First-principles data

We ran r2SCAN+rVV10 on P63/mmc Nd(0001) on F-43m BeTe(110) and found that its shortest distance across is 2.86 Å and its interface dipole is -0.708 eV.
We ran r2SCAN+rVV10 on I4/mmm In(110) on P41212 TeO2(101) and found that its shortest distance across is 2.19 Å and its interface dipole is -0.335 eV.
When a Fm-3m Pd(100)/Fm-3m CaSe(100) stack is calculated with r2SCAN+rVV10, the shortest distance across is 2.45 Å and the interface dipole is 1.81 eV.
When a Pm-3m YB6(110)/R3c BiFeO3(11-20) stack is calculated with r2SCAN+rVV10, the shortest distance across is 1.38 Å.
When an Im-3m Nb(100)/Pmc21 AlInN2(010) [wurtzite (10-10)] stack is calculated with r2SCAN+rVV10, the shortest distance across is 2.07 Å and the interface dipole is -0.0325 eV.
When a Fm-3m ScSb(100)/Fm-3m CrN(100) stack is calculated with r2SCAN+rVV10, the shortest distance across is 2.27 Å and the interface dipole is 0.467 eV.
We ran r2SCAN+rVV10 on a Fm-3m K2S(111)/Fd-3m Si(111) stack and found that its shortest distance across is 3.24 Å.
We ran r2SCAN+rVV10 on an I4/mmm TiAl3(101)/P63/mmc LiNbO2(0001) stack and found that its shortest distance across is 2.80 Å and its interface dipole is 2.90 eV.
We ran r2SCAN+rVV10 on a P6422 TaSi2(0001)/P21/c As2Se3(010) stack and found that its shortest distance across is 2.33 Å and its interface dipole is -0.376 eV.
When a P63/mmc Ti(0001)/Fd-3m Si(111) stack is calculated with r2SCAN+rVV10, the shortest distance across is 2.51 Å and the interface dipole is 0.180 eV.
We ran r2SCAN+rVV10 on a Pbcn Mo2C(101)/Pbam PbZrO3(011) stack and found that its shortest distance across is 1.95 Å and its interface dipole is -0.0860 eV.
We ran r2SCAN+rVV10 on a Fd-3m YPt2(110)/I4/mmm Ba2PbO4(110) stack and found that its shortest distance across is 2.07 Å and its interface dipole is -0.420 eV.
We ran r2SCAN+rVV10 on a Fm-3m Au(100)/F-43m NbRuSb(100) stack, coincidence cell 3 and found that its shortest distance across is 2.62 Å and its interface dipole is 1.31 eV.
We ran r2SCAN+rVV10 on a Pm-3m ZrRu(110)/Pnma YScO3(001) stack and found that its shortest distance across is 2.06 Å and its interface dipole is 1.29 eV.
We ran r2SCAN+rVV10 on Fm-3m NiSi2(111) on F-43m GaN(100), fit 3 and found that its shortest distance across is 1.67 Å.
When a Fm-3m Al(111)/Fm-3m Mg2Ge(110) stack, coincidence cell 4 is calculated with r2SCAN+rVV10, the shortest distance across is 2.57 Å and the interface dipole is 0.528 eV.